First-principles data

GGA-PBEsol run on Fe2Pd8Ag, (100) film, about 13 Å thick (on the ordered crystal's own axes), with Ni for the outermost Fe finished: work function Φ = 4.96 eV
HSE run on Y2AgSe (001) in Cmcm, no. 63, 4.1-Å-thick slab finished: calculated bandgap energy = 0.00 eV
HSE run on SnPtO4 in I41md, no. 109 finished: unit cell dimension a = 6.547 Å, unit-cell edge length c = 6.356 Å
HSE12s run on geikielite (MgTiO3) in R-3, Ir substituting for Ti, 1 in 8 (remark: doubtful) finished: calculated widest DOS gap near the Fermi level E_F = 2.075 eV [experimental value: undoped MgTiO3 (geikielite, R-3): band gap 3.7 eV]
r²SCAN run on SnTe in P63/mmc, no. 194 finished: near-Fermi-level density of states (DOS, window half-width ≈ 0.2 eV) = 0.148 states/eV per atom
MACE-MPA-0 (machine-learned potential) run on Ag2HgSnS2Te2 in C2, no. 5, substitutional thallium impurity at the mercury site (Tl_Hg), sublattice concentration 1/4 finished: ΔE_sub = 0.01 eV
MS1 run on TiSe, (11-20) film, slab thickness of about 8 Å finished: near-Fermi-level density of states (DOS, window half-width ≈ 0.2 eV) = 0.598 states/eV per atom
GGA-PBEsol run on SrZnBiH (11-20) in P3m1, no. 156, 11.2-Å-thick slab finished: γ_surf = 0.62 J/m2